Relaxed structures from a DFT study of Au on Ga's site at the As core of the 30° Shockley partial in GaAs (F-43m)

They can include metastable forms and reference structures, such as a clean host or a free molecule. Learned potentials proposed many of the starting structures, and made any amorphous part.

The defect in the dipole's cell (As288AuGa287, charge -1, net moment 1 μB), relaxed in r2SCAN:
576
Lattice="21.4436 -19.6645 0.9696 20.3312 19.6645 -0.8532 0 0 16.0337" pbc="T T T"
As 12.494 9.407 -0.357
Ga 28.723 10.23 -0.289
As 17.197 6.133 -0.183
As 24.153 6.122 -0.152
Ga 19.515 6.938 -0.151
Ga 26.459 6.938 -0.206
As 19.486 9.39 -0.163
As 26.428 9.388 -0.211
Ga 14.828 10.215 -0.231
Ga 21.801 10.198 -0.158
As 14.854 12.676 -0.204
Ga 24.104 13.457 -0.151
As 21.913 2.851 -0.071
Ga 17.259 3.682 -0.118
Ga 24.218 3.67 -0.098
As 21.796 12.647 -0.122
Ga 17.186 13.487 -0.131
As 24.114 15.898 -0.077
Ga 15.22 0.417 0.035
Ga 22.023 0.399 0.045
As 17.249 15.943 -0.045
Ga 19.581 16.776 -0.018
As 12.981 -0.448 0.106
Ga 26.859 -2.858 0.238
Ga 12.978 -2.907 0.267
As 29.294 -6.936 0.405
As 31.641 -3.583 0.396
Ga 10.727 -6.297 0.455
Ga 31.622 -6.065 0.497
As 10.752 -3.891 0.452
As 8.39 -7.003 0.592
Ga 6.078 -2.965 0.666
As 6.168 -0.549 0.836
Ga 33.998 -2.805 0.862
Ga 3.969 0.402 0.994
As 41.219 -0.426 1.105
Ga 38.933 0.412 1.164
As 4.266 2.852 1.237
As 34.16 -0.364 1.281
Ga 6.647 3.625 1.375
As 6.654 6.112 1.401
Ga 34.49 3.749 1.507
As 34.528 6.191 1.535
As 9.565 -0.561 1.618
Ga 8.987 6.93 1.571
Ga 11.329 10.259 1.621
As 11.426 2.82 1.707
As 32.191 2.996 1.675
As 13.693 6.138 1.726
Ga 29.91 6.999 1.67
As 29.892 9.437 1.69
Ga 13.734 3.679 1.798
Ga 27.68 3.679 1.85
As 27.623 6.135 1.79
Ga 16.018 6.948 1.806
As 16.002 9.405 1.787
As 22.964 9.389 1.842
Ga 18.326 10.214 1.839
Ga 25.274 10.207 1.803
As 25.268 12.656 1.833
As 18.433 2.858 1.911
As 25.382 2.856 1.91
Ga 20.744 3.671 1.92
As 20.681 6.123 1.862
Ga 22.994 6.937 1.853
As 18.338 12.67 1.876
Ga 20.658 13.486 1.894
As 23.218 -0.42 2.047
As 30.041 -0.407 1.954
Ga 11.745 0.391 2.026
Ga 25.518 0.403 2.009
As 20.707 15.941 1.978
Ga 23.025 16.773 1.963
As 16.273 -0.411 2.104
Ga 18.57 0.409 2.066
As 18.735 -16.789 2.213
Ga 21.052 -15.964 2.186
As 21.041 -3.686 2.188
Ga 16.401 -2.864 2.208
Ga 23.353 -2.871 2.192
As 21.113 -13.506 2.258
Ga 16.501 -12.668 2.313
Ga 23.437 -12.693 2.275
As 16.503 -10.218 2.332
As 23.454 -10.233 2.296
Ga 18.813 -9.406 2.292
Ga 25.779 -9.418 2.342
As 18.788 -6.953 2.27
As 25.768 -6.959 2.311
Ga 14.151 -6.149 2.342
Ga 21.101 -6.139 2.258
As 14.108 -3.696 2.29
As 28.051 -3.678 2.286
Ga 9.533 -2.929 2.349
Ga 30.371 -2.82 2.322
Ga 28.093 -6.135 2.382
Ga 32.168 0.655 2.377
As 30.452 -10.256 2.49
Ga 11.876 -9.433 2.461
As 11.858 -6.991 2.483
As 32.793 -6.929 2.537
Ga 7.237 -6.168 2.611
As 7.239 -3.727 2.657
Au 7.515 0.413 2.749
Ga 35.135 -6.146 2.758
As 35.189 -3.689 2.844
Ga 37.546 -2.888 2.939
As 2.836 -0.429 2.99
Ga 0.557 0.415 3.035
As 37.787 -0.435 3.15
Ga 35.506 0.368 3.246
As 7.869 2.829 3.393
As 35.618 2.857 3.461
Ga 10.175 3.634 3.637
As 10.192 6.112 3.607
Ga 33.381 6.992 3.559
Ga 31.085 3.848 3.689
As 31.052 6.263 3.677
Ga 12.507 6.957 3.705
As 12.505 9.427 3.654
Ga 28.737 10.231 3.713
As 14.923 2.86 3.846
As 28.842 2.862 3.841
As 17.19 6.127 3.827
Ga 26.466 6.95 3.799
As 19.49 9.393 3.845
As 26.434 9.4 3.796
Ga 14.833 10.233 3.779
As 14.85 12.693 3.808
As 21.918 2.853 3.934
Ga 17.248 3.671 3.895
Ga 24.22 3.671 3.909
As 24.161 6.125 3.854
Ga 19.511 6.938 3.859
Ga 21.807 10.21 3.85
As 21.814 12.665 3.885
Ga 17.181 13.494 3.883
Ga 24.128 13.489 3.853
As 24.176 15.942 3.933
Ga 22.058 0.402 4.041
Ga 28.912 0.381 3.979
As 17.233 15.948 3.977
Ga 19.562 16.778 3.997
As 19.765 -0.417 4.06
As 26.626 -0.422 4.057
Ga 15.037 0.413 4.073
As 22.195 -16.787 4.183
Ga 17.582 -15.964 4.234
Ga 24.536 -15.971 4.201
As 17.573 -3.688 4.208
As 24.53 -3.693 4.22
Ga 19.875 -2.869 4.182
As 12.711 -0.427 4.164
As 17.643 -13.505 4.3
As 24.596 -13.509 4.28
Ga 19.956 -12.686 4.269
Ga 26.93 -12.691 4.348
As 19.968 -10.228 4.293
Ga 15.35 -9.408 4.347
Ga 22.286 -9.414 4.295
As 15.325 -6.96 4.33
As 22.267 -6.958 4.272
Ga 17.629 -6.14 4.275
Ga 24.587 -6.147 4.298
Ga 12.921 -2.874 4.28
Ga 26.847 -2.866 4.254
As 13.05 -10.237 4.431
As 26.954 -10.226 4.361
As 29.299 -6.931 4.412
As 31.658 -3.581 4.401
Ga 29.287 -9.406 4.466
Ga 10.662 -6.115 4.465
Ga 31.629 -6.063 4.503
As 10.612 -3.634 4.451
As 8.382 -6.986 4.594
Ga 6.146 -2.841 4.712
As 6.326 -0.384 4.828
Ga 34.039 -2.843 4.856
Ga 32.254 0.651 4.86
Ga 4.045 0.415 4.994
As 41.153 -0.422 5.133
Ga 38.867 0.414 5.205
As 4.263 2.879 5.229
As 34.377 -0.429 5.276
Ga 6.625 3.706 5.298
As 6.648 6.164 5.401
Ga 34.513 3.753 5.485
As 34.538 6.194 5.541
As 32.23 2.975 5.637
Ga 8.993 6.941 5.568
Ga 11.33 10.264 5.63
As 11.394 2.804 5.725
As 13.683 6.121 5.739
Ga 29.905 7.008 5.707
As 29.891 9.444 5.707
Ga 13.724 3.655 5.823
Ga 27.671 3.684 5.828
As 27.619 6.139 5.797
Ga 16.011 6.939 5.817
As 16 9.399 5.793
As 22.962 9.388 5.85
Ga 18.326 10.21 5.847
Ga 25.271 10.202 5.811
As 25.258 12.65 5.845
As 30.242 -0.35 5.948
As 18.438 2.858 5.915
As 25.376 2.855 5.919
Ga 20.748 3.671 5.927
As 20.683 6.123 5.869
Ga 22.995 6.936 5.858
As 18.342 12.665 5.881
Ga 20.662 13.487 5.897
As 16.294 -0.418 6.045
Ga 18.586 0.408 6.035
Ga 25.482 0.402 6.047
As 20.711 15.942 5.978
Ga 23.026 16.782 5.952
As 23.192 -0.424 6.073
As 18.719 -16.786 6.225
Ga 21.039 -15.959 6.194
As 21.039 -3.688 6.201
Ga 16.402 -2.87 6.198
Ga 23.35 -2.874 6.204
Ga 11.606 0.393 6.243
As 21.108 -13.502 6.267
Ga 16.508 -12.666 6.318
Ga 23.432 -12.684 6.28
As 16.506 -10.216 6.343
As 23.454 -10.225 6.303
Ga 18.815 -9.405 6.302
As 18.788 -6.953 6.283
As 25.776 -6.949 6.319
Ga 14.157 -6.156 6.334
Ga 21.1 -6.141 6.269
As 14.11 -3.705 6.264
As 28.074 -3.658 6.29
Ga 30.4 -2.783 6.32
Ga 11.876 -9.434 6.431
Ga 25.781 -9.409 6.352
As 11.859 -6.992 6.415
Ga 28.105 -6.12 6.388
As 30.454 -10.247 6.5
As 32.79 -6.925 6.55
Ga 7.226 -6.196 6.619
Ga 9.516 -2.989 6.59
As 7.216 -3.755 6.69
Ga 35.13 -6.142 6.78
As 35.174 -3.684 6.882
Ga 7.298 0.438 6.934
Ga 37.525 -2.875 6.961
As 2.826 -0.417 6.953
Ga 0.554 0.423 7.016
As 9.489 -0.597 7.227
As 37.704 -0.415 7.206
Ga 35.41 0.445 7.336
As 7.755 2.852 7.331
As 35.601 2.903 7.482
Ga 10.143 3.601 7.643
As 10.156 6.085 7.615
Ga 33.375 6.995 7.562
Ga 31.088 3.728 7.674
As 31.073 6.18 7.673
Ga 12.488 6.935 7.712
As 12.494 9.41 7.661
Ga 28.724 10.229 7.722
As 28.815 2.885 7.839
As 17.198 6.134 7.835
Ga 26.459 6.937 7.81
As 26.428 9.388 7.804
Ga 14.829 10.217 7.786
As 14.854 12.678 7.814
Ga 28.999 0.441 7.912
As 14.952 2.855 7.855
As 21.914 2.85 7.944
Ga 17.262 3.682 7.901
Ga 24.218 3.67 7.919
As 24.153 6.122 7.864
Ga 19.518 6.942 7.867
As 19.491 9.395 7.854
Ga 21.807 10.208 7.859
As 21.806 12.662 7.894
Ga 17.186 13.488 7.887
Ga 24.116 13.48 7.863
As 24.136 15.933 7.939
As 26.699 -0.41 8.033
As 17.247 15.944 7.974
Ga 19.578 16.777 8.001
As 12.958 -0.454 8.13
As 19.723 -0.417 8.074
Ga 15.205 0.414 8.056
Ga 22.024 0.398 8.059
As 22.193 -16.781 8.185
Ga 24.53 -15.954 8.193
As 17.558 -3.686 8.216
As 24.54 -3.686 8.227
Ga 19.863 -2.868 8.19
Ga 17.582 -15.958 8.251
As 17.642 -13.5 8.311
As 24.591 -13.496 8.286
Ga 19.955 -12.684 8.28
As 19.972 -10.227 8.303
Ga 22.289 -9.413 8.305
As 15.312 -6.959 8.339
As 22.273 -6.957 8.28
Ga 17.619 -6.139 8.283
Ga 24.593 -6.141 8.307
Ga 12.981 -2.914 8.284
Ga 26.86 -2.858 8.255
Ga 26.924 -12.683 8.361
As 13.03 -10.22 8.434
As 26.951 -10.22 8.375
Ga 15.34 -9.41 8.354
As 29.294 -6.931 8.424
As 31.641 -3.581 8.414
Ga 29.286 -9.404 8.477
Ga 10.728 -6.297 8.468
Ga 31.623 -6.063 8.516
As 10.749 -3.889 8.46
As 8.39 -7.003 8.597
Ga 6.1 -2.895 8.723
Ga 33.998 -2.804 8.88
As 6.131 -0.425 8.889
Ga 3.894 0.44 9.003
As 41.202 -0.424 9.135
Ga 38.921 0.413 9.189
As 4.22 2.884 9.239
As 34.162 -0.362 9.299
Ga 6.587 3.682 9.321
As 6.638 6.144 9.41
Ga 34.491 3.749 9.524
As 34.529 6.191 9.55
Ga 8.983 6.929 9.584
Ga 11.327 10.255 9.638
As 11.428 2.811 9.707
As 32.191 2.996 9.692
As 13.69 6.131 9.742
Ga 29.911 6.994 9.683
As 29.895 9.431 9.699
As 9.572 -0.617 9.757
Ga 13.742 3.674 9.817
As 27.624 6.133 9.805
Ga 16.017 6.945 9.824
As 16.001 9.402 9.803
Ga 25.273 10.202 9.818
As 25.264 12.651 9.848
As 18.436 2.857 9.927
As 25.383 2.854 9.926
Ga 20.747 3.67 9.937
Ga 27.68 3.678 9.866
As 20.682 6.123 9.879
Ga 22.994 6.936 9.869
As 22.963 9.388 9.859
Ga 18.326 10.213 9.856
As 18.339 12.669 9.893
Ga 20.66 13.487 9.91
As 30.041 -0.406 9.972
Ga 25.518 0.402 10.024
As 20.708 15.942 9.995
Ga 23.026 16.773 9.976
As 16.279 -0.416 10.114
As 23.219 -0.422 10.062
Ga 11.759 0.393 10.068
Ga 18.575 0.407 10.078
As 18.73 -16.787 10.232
Ga 21.045 -15.958 10.203
As 21.042 -3.688 10.203
Ga 16.407 -2.869 10.222
Ga 23.354 -2.873 10.209
As 21.109 -13.502 10.278
Ga 16.502 -12.669 10.33
Ga 23.431 -12.686 10.294
As 16.504 -10.219 10.348
As 23.451 -10.228 10.316
Ga 18.814 -9.407 10.308
As 18.789 -6.954 10.286
As 25.767 -6.955 10.332
Ga 21.102 -6.141 10.275
As 14.116 -3.705 10.302
As 28.05 -3.677 10.304
Ga 30.371 -2.819 10.34
Ga 25.776 -9.412 10.366
Ga 14.157 -6.158 10.355
Ga 28.092 -6.133 10.401
Ga 9.553 -3.007 10.395
Ga 32.168 0.656 10.395
As 30.449 -10.257 10.509
Ga 11.879 -9.443 10.471
As 11.865 -7.003 10.489
As 32.791 -6.932 10.555
Ga 7.236 -6.202 10.62
As 7.25 -3.76 10.669
Ga 35.133 -6.148 10.776
Ga 7.486 0.408 10.769
As 35.187 -3.69 10.862
Ga 37.542 -2.889 10.957
As 2.823 -0.428 11.01
Ga 0.543 0.418 11.064
As 37.782 -0.436 11.174
Ga 35.502 0.369 11.268
As 7.799 2.819 11.313
As 35.618 2.859 11.48
Ga 10.173 3.581 11.64
As 10.165 6.07 11.62
Ga 33.381 6.991 11.575
Ga 31.084 3.849 11.707
As 31.051 6.263 11.694
Ga 12.491 6.93 11.721
As 12.494 9.406 11.67
Ga 28.741 10.214 11.724
As 17.191 6.125 11.844
Ga 26.466 6.946 11.815
As 26.434 9.395 11.81
Ga 14.825 10.22 11.795
As 14.845 12.683 11.825
As 14.929 2.855 11.863
As 28.841 2.862 11.859
Ga 17.253 3.671 11.911
Ga 24.22 3.669 11.925
As 24.161 6.122 11.87
Ga 19.512 6.938 11.876
As 19.49 9.392 11.861
Ga 21.808 10.208 11.867
As 21.816 12.664 11.901
Ga 17.177 13.488 11.9
Ga 24.131 13.483 11.872
As 24.179 15.939 11.945
Ga 28.911 0.381 11.996
As 21.919 2.852 11.95
As 17.231 15.944 11.993
Ga 19.56 16.774 12.014
As 19.769 -0.419 12.073
As 26.625 -0.421 12.074
Ga 15.062 0.408 12.087
Ga 22.061 0.401 12.056
As 22.187 -16.785 12.202
Ga 24.521 -15.961 12.223
As 17.576 -3.69 12.225
As 24.529 -3.692 12.239
Ga 19.877 -2.87 12.198
As 12.746 -0.44 12.179
Ga 17.582 -15.963 12.255
As 17.642 -13.504 12.319
As 24.589 -13.503 12.302
Ga 19.954 -12.686 12.29
As 19.967 -10.228 12.313
Ga 22.285 -9.415 12.317
As 15.327 -6.963 12.348
As 22.266 -6.959 12.292
Ga 17.631 -6.142 12.291
Ga 24.586 -6.146 12.32
Ga 12.941 -2.89 12.296
Ga 26.846 -2.865 12.272
Ga 26.923 -12.694 12.376
As 13.05 -10.239 12.447
As 26.953 -10.229 12.383
Ga 15.35 -9.411 12.363
As 29.297 -6.934 12.431
As 31.657 -3.582 12.419
Ga 29.286 -9.409 12.487
Ga 10.677 -6.153 12.48
Ga 31.627 -6.066 12.521
As 10.642 -3.681 12.476
As 8.391 -7.01 12.601
Ga 6.169 -2.91 12.724
As 6.41 -0.45 12.828
Ga 34.037 -2.844 12.874
Ga 32.252 0.652 12.878
Ga 4.09 0.402 12.971
As 41.151 -0.426 13.159
Ga 38.866 0.415 13.228
As 4.258 2.861 13.241
As 34.373 -0.43 13.296
Ga 6.614 3.652 13.333
As 6.653 6.122 13.409
Ga 34.511 3.755 13.504
As 34.536 6.196 13.56
Ga 8.99 6.922 13.591
Ga 11.327 10.255 13.647
As 11.391 2.789 13.739
As 32.228 2.977 13.656
Ga 29.904 7.007 13.725
As 29.89 9.443 13.727
Ga 13.723 3.651 13.834
Ga 27.671 3.684 13.845
As 13.678 6.116 13.755
As 27.618 6.139 13.815
Ga 16.008 6.936 13.832
As 15.997 9.395 13.809
Ga 25.269 10.193 13.827
As 18.44 2.857 13.933
As 25.376 2.855 13.937
Ga 20.749 3.67 13.943
As 20.683 6.121 13.885
Ga 22.994 6.932 13.874
As 22.96 9.382 13.866
Ga 18.324 10.207 13.863
As 25.257 12.637 13.863
As 18.341 12.663 13.896
Ga 20.662 13.484 13.914
As 30.239 -0.35 13.965
Ga 18.597 0.408 14.05
As 20.714 15.939 13.991
Ga 23.032 16.775 13.969
As 16.31 -0.42 14.062
As 23.191 -0.423 14.091
Ga 25.48 0.402 14.064
As 18.721 -16.787 14.246
Ga 21.043 -15.961 14.221
As 21.038 -3.687 14.22
Ga 16.408 -2.871 14.216
Ga 23.348 -2.873 14.222
Ga 11.64 0.378 14.24
As 21.107 -13.504 14.288
Ga 16.506 -12.665 14.338
Ga 23.432 -12.689 14.309
As 23.454 -10.229 14.326
Ga 18.813 -9.405 14.321
As 18.786 -6.952 14.302
As 25.776 -6.953 14.339
Ga 21.098 -6.14 14.288
As 14.118 -3.708 14.286
As 28.073 -3.659 14.308
Ga 30.399 -2.783 14.338
As 16.504 -10.215 14.363
Ga 25.782 -9.415 14.376
As 11.864 -7.003 14.44
Ga 14.159 -6.159 14.352
Ga 28.103 -6.121 14.406
As 30.451 -10.263 14.515
Ga 11.877 -9.442 14.451
As 32.788 -6.932 14.566
Ga 7.235 -6.237 14.629
Ga 9.532 -3.032 14.593
As 7.236 -3.812 14.696
Ga 35.128 -6.147 14.796
As 35.173 -3.688 14.897
Ga 37.524 -2.878 14.978
As 2.88 -0.427 14.955
Ga 0.592 0.414 15.022
Ga 7.353 0.387 14.969
As 9.546 -0.64 15.155
As 37.702 -0.418 15.224
Ga 35.409 0.446 15.354
As 7.764 2.811 15.359
As 35.601 2.904 15.5
As 10.155 6.072 15.634
Ga 33.373 6.997 15.583
Ga 10.149 3.582 15.671
Ga 31.086 3.73 15.693
As 31.071 6.182 15.693
Ga 12.485 6.931 15.731
Ga 28.997 0.441 15.93
As 14.949 2.857 15.87
As 28.814 2.886 15.857
As 19.722 -0.415 16.095
As 26.698 -0.41 16.05
As 22.209 -16.79 16.205
Ga 24.553 -15.98 16.238
As 17.557 -3.683 16.238
As 24.539 -3.685 16.244
Ga 19.862 -2.867 16.209
Ga 17.583 -15.959 16.269
As 17.641 -13.5 16.33
As 24.6 -13.517 16.306
Ga 19.955 -12.685 16.3
As 19.971 -10.227 16.321
Ga 22.288 -9.413 16.324
As 22.272 -6.956 16.298
Ga 17.617 -6.137 16.303
Ga 24.592 -6.141 16.324
Ga 26.938 -12.716 16.385
As 26.957 -10.243 16.39
Ga 15.337 -9.408 16.374
As 15.31 -6.956 16.361
As 13.028 -10.218 16.458
Ga 29.286 -9.412 16.492
